With ωB97M-V//ωB97X-D3(BJ), we obtain for the gas-phase ligand exchange Sc(Me-amd)Cp2 + AlCl3 → ScCp2Cl + Al(Me-amd)Cl2 (Me-amd: N,N'-dimethylacetamidinate) (remark: not checked against measurements) a ΔH of reaction at 298 K of -85.1 kJ mol⁻¹, a molar Gibbs energy change on reaction at 100 °C and a pressure of 1 bar of -88.4 kJ mol⁻¹, a molar Gibbs energy change on reaction at 200 °C and a pressure of 1 bar of -89.2 kJ mol⁻¹, a molar Gibbs energy change on reaction at 300 °C and a pressure of 1 bar of -89.8 kJ mol⁻¹ and a molar Gibbs energy change on reaction at 400 °C and a pressure of 1 bar of -90.4 kJ mol⁻¹.

With PBE0-D3(BJ)//ωB97X-D3(BJ), we obtain for the homogeneous gas-phase protolytic reaction between Sn(CH3O)2Cl2 and CH3OH producing Sn(CH3O)3Cl and HCl a ΔH of reaction at 298 K of 63.0 kJ mol⁻¹.

Calculations on the gas-phase protolysis Ta(CH3)3Cl2 + CH3SH → Ta(CH3S)(CH3)3Cl + HCl with CCSD(T)//ωB97X-D3(BJ) (remark: the same calculation in ωB97M-V missed its lab check on transition metals' reaction enthalpies) yield a ΔH of reaction at 298 K of 57.1 kJ mol⁻¹.

Calculations on the gas-phase addition of CH3OH onto Mo((CH3)3CN)2(N(CH3)2)2, yielding the adduct Mo((CH3)3CNH)((CH3)3CN)(N(CH3)2)2(CH3O) with PBE0-D3(BJ)//ωB97X-D3(BJ) (remark: not checked against measurements) yield a ΔH of reaction at 298 K of -21.0 kJ mol⁻¹.

Calculations on the insertion reaction IrH(PF3)4 + SiH2 → Ir(SiH3)(PF3)4 in the gas phase with PBE0-D3(BJ)//ωB97X-D3(BJ) (remark: the same calculation in ωB97M-V missed its lab check on transition metals' reaction enthalpies) yield a ΔH of reaction at 298 K of -279.9 kJ mol⁻¹.

Calculations on the gas-phase ligand exchange ReF6 + BH3 → ReHF5 + BH2F with PW6B95-D3(BJ)//ωB97X-D3(BJ) (remark: not checked against measurements; strong spin-orbit coupling is left out) yield a ΔH of reaction at 298 K of -67.4 kJ mol⁻¹.

With CCSD(T)//ωB97X-D3(BJ), we obtain for the gas-phase formation of CrH(O)2Cl and SiHCl3 from CrO2Cl2 and SiH2Cl2 via ligand exchange (remark: not checked against measurements; a species has a lower, rearranged form) a ΔH of reaction at 298 K of -9.3 kJ mol⁻¹.

Calculations on the gas-phase oxidative addition Ni(CO)3 + Cl2 → NiCl2(CO)3 with r²SCAN-D4//ωB97X-D3(BJ) (remark: the same calculation in ωB97M-V missed its lab check on transition metals' reaction enthalpies) yield a ΔH of reaction at 298 K of -112.4 kJ mol⁻¹.